According to HSE06, interstitial H in a-InGaZnO4 at a reduced density of 5.24 g/cm³ (mean over 3 sites with 1 In + 1 Ga + 1 Zn around the hydroxyl's O) (remark: a learned potential made the glass; not checked against measurements) has a lowest single-hop barrier for proton transfer to another O, charge +1 of 0.47 eV.